DFT results

r2SCAN+rVV10//rev-vdW-DF2 predicts that the reaction 4 Zn(C2H5)2(g) + MoI4(g) → Mo(s) + 4 Zn(C2H5)I(g) + 4 C2H4(g) + 2 H2(g) (remark: this method missed its lab check, putting depositions too far uphill) has an electronic contribution to the reaction energy of 0.30 eV, a reaction free energy ΔG(T = 200 °C, p_i = 1 bar for each gas) of -3.45 eV, a reaction free energy ΔG(T = 300 °C, p_i = 1 bar for each gas) of -4.12 eV and a reaction free energy ΔG(T = 400 °C, p_i = 1 bar for each gas) of -4.78 eV. rev-vdW-DF2 predicts that the reaction Ru(MeCp)2(g) + 31/2 O2(g) → Ru(s) + 12 CO2(g) + 7 H2O(g) (remark: this method missed its lab check, putting depositions too far uphill) has an electronic contribution to the reaction energy of -64.26 eV, a reaction free energy ΔG(T = 200 °C, p_i = 1 bar for each gas) of -65.25 eV, a reaction free energy ΔG(T = 300 °C, p_i = 1 bar for each gas) of -65.54 eV and a reaction free energy ΔG(T = 400 °C, p_i = 1 bar for each gas) of -65.85 eV. RPBE//rev-vdW-DF2 predicts that the reaction Rh(CH2CHCH2)(CO)2(g) + 3/2 HCOOH(g) → Rh(s) + 3/2 CO2(g) + 3/2 C2H2(g) + 2 CO(g) + 5/2 H2(g) (remark: this method missed its lab check, putting depositions too far uphill) has an electronic contribution to the reaction energy of 4.35 eV, a reaction free energy ΔG(T = 200 °C, p_i = 1 bar for each gas) of 0.58 eV, a reaction free energy ΔG(T = 300 °C, p_i = 1 bar for each gas) of -0.07 eV and a reaction free energy ΔG(T = 400 °C, p_i = 1 bar for each gas) of -0.72 eV.